{"compound": "reaction Ru(C6H6)(chd)* + O* → Ru(cyclo[CCHCHCHCHCH])(chd)* + OH* on Ru(10-15) precovered with 5.9 O per nm²", "system": "1.69 nm² cell, chd: 1,3-cyclohexadiene", "method": "harmonic transition-state theory on optB88-vdW//rev-vdW-DF2", "remark": "the same calculation in rev-vdW-DF2 missed its lab check on clean surfaces' barriers; the layer rearranges into a higher form than its reference, and a lower one may exist; an adsorbate's ring lies on the surface, and has nearly left its metal; the search may have missed a lower arrangement of the layer; may be too fast, as any rise to the separated fragments isn't counted", "log10 of the forward rate constant in site⁻¹ s⁻¹ at 200 °C and unit coverages": 0.4, "log10 of the forward rate constant in site⁻¹ s⁻¹ at 300 °C and unit coverages": 2.6, "log10 of the forward rate constant in site⁻¹ s⁻¹ at 400 °C and unit coverages": 4.2}
{"compound": "the reaction [CH3][N]1[SiH]2[N]([CH3])[C]12[CH3]* → cyclo[C(CH3)(NCH3)N(CH3)SiH]* on Ni(111)", "method": "harmonic transition-state theory on r²SCAN+rVV10//rev-vdW-DF2", "remark": "the same calculation in rev-vdW-DF2 missed its lab check on barriers; it probably has a faster way to split; only an estimate, as no saddle converged", "log10(k_1/s⁻¹), forward step, T = 200 °C": 2.3, "log10(k_1/s⁻¹), forward step, T = 300 °C": 3.6, "log10(k_1/s⁻¹), forward step, T = 400 °C": 4.5, "log₁₀ of the backward rate constant k_b (s⁻¹) at 300 °C": 12.8, "log10 of the reactive sticking probability at 300 °C": 0.0}
{"compound": "reaction Ni(CH2CHCH2)(Cp)* → Ni(CH2CHCH2)* + (Cp)* on Ni/Si-terminated NiSi(111) precovered with 5.2 Cl per nm²", "system": "supercell area of 1.16 nm²", "method": "harmonic transition-state theory on r²SCAN+rVV10//rev-vdW-DF2", "remark": "the same calculation in rev-vdW-DF2 missed its lab check on clean surfaces' barriers; the saddle has no imaginary mode on a rigid slab; the layer rearranges into a higher form than its reference, and a lower one may exist; the search may have missed a lower arrangement of the layer; DFT didn't follow the whole path; may be too fast, as any rise to the separated fragments isn't counted", "log10(k_1/s⁻¹), forward step, T = 200 °C": 5.3, "log10(k_1/s⁻¹), forward step, T = 300 °C": 6.2, "log10(k_1/s⁻¹), forward step, T = 400 °C": 6.9, "log10 of the reactive sticking coefficient at 300 °C, neglecting site blocking by the layer": -4.8}
{"compound": "step MoO2Cl2* + Si* → MoO2Cl* + SiCl* on Mo(321) with a preadsorbed Si coverage of 5.4 nm⁻²", "system": "supercell area of 1.11 nm²", "method": "harmonic transition-state theory on r²SCAN+rVV10//rev-vdW-DF2", "remark": "the same calculation in rev-vdW-DF2 missed its lab check on clean surfaces' barriers; it may split as it lands; the barrier may be too low, as DFT didn't follow the whole path; may be too fast, as any rise to the separated fragments isn't counted", "log10 of the forward rate constant in site⁻¹ s⁻¹ at 200 °C and unit coverages": 1.7, "log10 of the forward rate constant in site⁻¹ s⁻¹ at 300 °C and unit coverages": 3.6, "log10 of the forward rate constant in site⁻¹ s⁻¹ at 400 °C and unit coverages": 4.9}
{"compound": "formation of CHC* and H* from C2H2* on the Al/Ir-terminated IrAl(110) slab with Al preadsorbed at an areal density of 15.6 nm⁻²", "system": "supercell area of 1.02 nm²", "method": "harmonic transition-state theory on rev-vdW-DF2", "remark": "this method missed its lab check on clean surfaces' barriers", "log10(k_1/s⁻¹), forward step, T = 200 °C": -3.9, "log10(k_1/s⁻¹), forward step, T = 300 °C": -0.9, "log10(k_1/s⁻¹), forward step, T = 400 °C": 1.2, "base-10 logarithm of the per-site reverse rate constant in s⁻¹ at 300 °C and unit coverages": 5.7, "log10 of the reactive sticking probability at 300 °C": -0.1}
{"compound": "splitting of SiH3N(CH3)2* into N(CH3)2* and SiH3* on the silicon-terminated (10-12) face of TaSi2 already carrying 7.9 adsorbed bromine atoms per square nanometer", "system": "supercell area of 1.53 nm²", "method": "harmonic transition-state theory on optB88-vdW//rev-vdW-DF2", "remark": "the same calculation in rev-vdW-DF2 missed its lab check on clean surfaces' barriers; the surface itself rearranges; an adsorbed state may be short-lived; it may split as it lands; the layer has a lower arrangement that the search missed; the saddle has no imaginary mode on a rigid slab; the layer rearranges into a higher form than its reference, and a lower one may exist; may include a further rebuilding of the surface; a lower path, on which other bonds change too, may exist; may be too fast, as any rise to the separated fragments isn't counted", "log10(k_1/s⁻¹), forward step, T = 200 °C": -32.2, "log10(k_1/s⁻¹), forward step, T = 300 °C": -25.1, "log10(k_1/s⁻¹), forward step, T = 400 °C": -20.0}
{"compound": "Al(CH3)3* + CuI* -> Al(CH3)3I* + Cu* on Al/Cu-terminated η2 CuAl (001) (lattice parameters b < c < a)", "method": "harmonic transition-state theory on optB88-vdW//rev-vdW-DF2", "remark": "the same calculation in rev-vdW-DF2 missed its lab check on barriers; further bonds break past the saddle", "log10 of the forward rate constant in site⁻¹ s⁻¹ at 200 °C and unit coverages": -1.1, "log10 of the forward rate constant in site⁻¹ s⁻¹ at 300 °C and unit coverages": 1.0, "log10 of the forward rate constant in site⁻¹ s⁻¹ at 400 °C and unit coverages": 2.5, "base-10 logarithm of the per-site reverse rate constant in s⁻¹ at 300 °C and unit coverages": 6.1}
{"compound": "reaction Al(dmap)* → Al* + dmap* on Al-terminated Ni2Al3(10-11)", "system": "dmap: 1-dimethylamino-2-propoxide", "method": "harmonic transition-state theory on RPBE//rev-vdW-DF2", "remark": "DFT didn't follow the whole path", "log10(k_1/s⁻¹), forward step, T = 200 °C": 5.5, "log10(k_1/s⁻¹), forward step, T = 300 °C": 6.8, "log10(k_1/s⁻¹), forward step, T = 400 °C": 7.7, "base-10 logarithm of the per-site reverse rate constant in s⁻¹ at 300 °C and unit coverages": 5.1}
{"compound": "surface reaction CF3C(O)2CC(CF3)O_ads → CC(CF3)O_ads + CF3C(O)O_ads over Ir(100)", "method": "harmonic transition-state theory on optB88-vdW//rev-vdW-DF2", "remark": "the same calculation in rev-vdW-DF2 missed its lab check on barriers", "log10(k_1/s⁻¹), forward step, T = 200 °C": 9.0, "log10(k_1/s⁻¹), forward step, T = 300 °C": 9.8, "log10(k_1/s⁻¹), forward step, T = 400 °C": 10.3, "base-10 logarithm of the per-site reverse rate constant in s⁻¹ at 300 °C and unit coverages": 2.2}
{"compound": "dissociation of adsorbed Hf(NH3)Br into adsorbed Hf(NH2)Br and H on the Hf/N-terminated HfN(100) surface", "method": "harmonic transition-state theory on r²SCAN+rVV10//rev-vdW-DF2", "remark": "the same calculation in rev-vdW-DF2 missed its lab check on barriers; the barrier may be too low, as DFT didn't follow the whole path", "log10(k_1/s⁻¹), forward step, T = 200 °C": 9.5, "log10(k_1/s⁻¹), forward step, T = 300 °C": 10.0, "log10(k_1/s⁻¹), forward step, T = 400 °C": 10.3, "base-10 logarithm of the per-site reverse rate constant in s⁻¹ at 300 °C and unit coverages": -7.3}
{"compound": "SiF2I* → SiF2* + I* step on ZrSi2(021) with Si termination and axes c < a < b", "method": "harmonic transition-state theory on optB88-vdW//rev-vdW-DF2", "remark": "the same calculation in rev-vdW-DF2 missed its lab check on barriers", "log10(k_1/s⁻¹), forward step, T = 200 °C": 9.8, "log10(k_1/s⁻¹), forward step, T = 300 °C": 10.4, "log10(k_1/s⁻¹), forward step, T = 400 °C": 10.7, "base-10 logarithm of the per-site reverse rate constant in s⁻¹ at 300 °C and unit coverages": 3.5}
{"compound": "elementary step Al(C2H5)I2* → Al(C2H5)I* + I* on D0₂₃-type ZrAl3(110) with Al termination", "method": "harmonic transition-state theory on optB88-vdW//rev-vdW-DF2", "remark": "the same calculation in rev-vdW-DF2 missed its lab check on barriers", "log10(k_1/s⁻¹), forward step, T = 200 °C": 11.7, "log10(k_1/s⁻¹), forward step, T = 300 °C": 11.9, "log10(k_1/s⁻¹), forward step, T = 400 °C": 12.0, "base-10 logarithm of the per-site reverse rate constant in s⁻¹ at 300 °C and unit coverages": 9.6, "log10 of the reactive sticking probability at 300 °C": 0.0}
{"compound": "formation of HF* and Al* from AlF* and H* on the Al-terminated NiAl (100) facet", "method": "harmonic transition-state theory on RPBE//rev-vdW-DF2", "remark": "freeing the products takes more than this barrier; a much lower path may exist; probably too high; only an estimate, as no saddle converged; a reactant or product has no intact minimum", "log10 of the forward rate constant in site⁻¹ s⁻¹ at 200 °C and unit coverages": -11.3, "log10 of the forward rate constant in site⁻¹ s⁻¹ at 300 °C and unit coverages": -7.0, "log10 of the forward rate constant in site⁻¹ s⁻¹ at 400 °C and unit coverages": -4.0}
{"compound": "the reaction TaCpN* + H* → TaN* + CpH* on N-terminated ε-TaN(10-11)", "method": "harmonic transition-state theory on RPBE//rev-vdW-DF2", "remark": "the saddle is only one stage's, and another may be higher; DFT didn't follow the whole path", "log10 of the forward rate constant in site⁻¹ s⁻¹ at 200 °C and unit coverages": -19.6, "log10 of the forward rate constant in site⁻¹ s⁻¹ at 300 °C and unit coverages": -14.0, "log10 of the forward rate constant in site⁻¹ s⁻¹ at 400 °C and unit coverages": -10.0, "base-10 logarithm of the per-site reverse rate constant in s⁻¹ at 300 °C and unit coverages": 2.0}
{"compound": "elementary step N2_ads → 2 N_ads at the Si-terminated Mo5Si3(110) surface", "method": "harmonic transition-state theory on RPBE//rev-vdW-DF2", "log10(k_1/s⁻¹), forward step, T = 200 °C": -4.8, "log10(k_1/s⁻¹), forward step, T = 300 °C": -1.9, "log10(k_1/s⁻¹), forward step, T = 400 °C": 0.2, "base-10 logarithm of the per-site reverse rate constant in s⁻¹ at 300 °C and unit coverages": -9.9, "log10 of the reactive sticking probability at 300 °C": -17.4}
{"compound": "surface reaction MoBr4_ad → MoBr3_ad + Br_ad on Si-terminated Mo3Si(110) in the presence of 7.4 coadsorbed Cl per nm²", "system": "supercell area of 1.35 nm²", "method": "harmonic transition-state theory on r²SCAN+rVV10//rev-vdW-DF2", "remark": "the same calculation in rev-vdW-DF2 missed its lab check on clean surfaces' barriers; the layer rearranges into a higher form than its reference, and a lower one may exist; may be too fast, as any rise to the separated fragments isn't counted", "log10(k_1/s⁻¹), forward step, T = 200 °C": 9.8, "log10(k_1/s⁻¹), forward step, T = 300 °C": 10.3, "log10(k_1/s⁻¹), forward step, T = 400 °C": 10.6}
{"compound": "reaction Rh(CH2CHCHCH2)(Cp)* → Rh(CH2CHCHCH)(Cp)* + H* on Rh(111) precovered with 10.2 O per nm²", "system": "supercell area of 1.57 nm²", "method": "harmonic transition-state theory on rev-vdW-DF2", "remark": "this method missed its lab check on clean surfaces' barriers; an adsorbate's ring lies on the surface, and has nearly left its metal; may be too fast, as any rise to the separated fragments isn't counted", "log10(k_1/s⁻¹), forward step, T = 200 °C": 0.4, "log10(k_1/s⁻¹), forward step, T = 300 °C": 2.9, "log10(k_1/s⁻¹), forward step, T = 400 °C": 4.7}
{"compound": "the reaction HfF4* + Si* → HfF3* + SiF* on Si-terminated HfSi(210) (axes b < c < a)", "method": "harmonic transition-state theory on rev-vdW-DF2", "remark": "this method missed its lab check on barriers; the saddle is only one stage's, and another may be higher; the barrier may be too low, as DFT didn't follow the whole path; DFT didn't follow the whole path", "log10 of the forward rate constant in site⁻¹ s⁻¹ at 200 °C and unit coverages": 0.1, "log10 of the forward rate constant in site⁻¹ s⁻¹ at 300 °C and unit coverages": 2.4, "log10 of the forward rate constant in site⁻¹ s⁻¹ at 400 °C and unit coverages": 3.9, "base-10 logarithm of the per-site reverse rate constant in s⁻¹ at 300 °C and unit coverages": 11.0}
{"compound": "dissociation Si3H8* → SiH3SiH2SiH2* + H* on the mixed Ru/Si-terminated RuSi(110) surface (CsCl structure) precovered with 3.1 PF3 per nm²", "system": "supercell area of 0.97 nm²", "method": "harmonic transition-state theory on optB88-vdW//rev-vdW-DF2", "remark": "the same calculation in rev-vdW-DF2 missed its lab check on clean surfaces' barriers; an adsorbate has partly split; it may split as it lands", "log10(k_1/s⁻¹), forward step, T = 200 °C": 9.6, "log10(k_1/s⁻¹), forward step, T = 300 °C": 10.0, "log10(k_1/s⁻¹), forward step, T = 400 °C": 10.3}
{"compound": "reaction Mo((CH3)3CN)2(N(CH3)2)2* → Mo(CH3C(CH2)(CH3)N)((CH3)3CN)(N(CH3)2)2* + H* on Si-terminated tetragonal MoSi2(112) precovered with 4.8 CH3 per nm²", "system": "supercell area of 1.65 nm²", "method": "harmonic transition-state theory on RPBE//rev-vdW-DF2", "remark": "the surface itself rearranges; the layer rearranges into a higher form than its reference, and a lower one may exist; may be too fast, as any rise to the separated fragments isn't counted; the reactant is unbound in this method, so this means little", "log10(k_1/s⁻¹), forward step, T = 200 °C": -61.6, "log10(k_1/s⁻¹), forward step, T = 300 °C": -49.6, "log10(k_1/s⁻¹), forward step, T = 400 °C": -41.2}
{"compound": "dissociation of adsorbed SiIN(CH3)2 into adsorbed SiN(CH3)2 and I on the Si/Ti-terminated Ti5Si3(0001) surface", "method": "harmonic transition-state theory on optB88-vdW//rev-vdW-DF2", "remark": "the same calculation in rev-vdW-DF2 missed its lab check on barriers; the program warned about an electronic state", "log10(k_1/s⁻¹), forward step, T = 200 °C": 2.8, "log10(k_1/s⁻¹), forward step, T = 300 °C": 4.6, "log10(k_1/s⁻¹), forward step, T = 400 °C": 5.8, "base-10 logarithm of the per-site reverse rate constant in s⁻¹ at 300 °C and unit coverages": -3.7}
{"compound": "the reaction Sc(MeCp)3* → Sc(MeCp)2* + (MeCp)* on Al/Sc-terminated Al3Sc(111) precovered with 3.4 C2H5 per nm²", "system": "2.03 nm² cell", "method": "harmonic transition-state theory on r²SCAN+rVV10//rev-vdW-DF2", "remark": "the same calculation in rev-vdW-DF2 missed its lab check on clean surfaces' barriers; the surface itself rearranges; the layer rearranges into a higher form than its reference, and a lower one may exist; the barrier may be too high, as the path starts above the reactants' lowest state; only an estimate, as no saddle converged; may be too fast, as any rise to the separated fragments isn't counted", "log10(k_1/s⁻¹), forward step, T = 200 °C": -1.7, "log10(k_1/s⁻¹), forward step, T = 300 °C": 0.8, "log10(k_1/s⁻¹), forward step, T = 400 °C": 2.5}
{"compound": "reaction Ti(CH3)2(Cp)* → Ti(CH3)(Cp)* + CH3* on Si-terminated TiSi(210) (axes b < c < a)", "method": "harmonic transition-state theory on optB88-vdW//rev-vdW-DF2", "remark": "the same calculation in rev-vdW-DF2 missed its lab check on barriers", "log10(k_1/s⁻¹), forward step, T = 200 °C": 7.5, "log10(k_1/s⁻¹), forward step, T = 300 °C": 8.5, "log10(k_1/s⁻¹), forward step, T = 400 °C": 9.1, "base-10 logarithm of the per-site reverse rate constant in s⁻¹ at 300 °C and unit coverages": 7.0}
{"compound": "reaction Si2Cl6* → 2 SiCl3* on Si-terminated CoSi2(111) precovered with 0.7 iPr-dad per nm²", "system": "1.49 nm² cell, iPr-dad: 1,4-diisopropyl-1,4-diazabutadiene", "method": "harmonic transition-state theory on RPBE//rev-vdW-DF2", "remark": "only an estimate, as no saddle converged; may be too fast, as any rise to the separated fragments isn't counted; the reactant is unbound in this method, so this means little", "log10(k_1/s⁻¹), forward step, T = 200 °C": -12.5, "log10(k_1/s⁻¹), forward step, T = 300 °C": -8.2, "log10(k_1/s⁻¹), forward step, T = 400 °C": -5.1}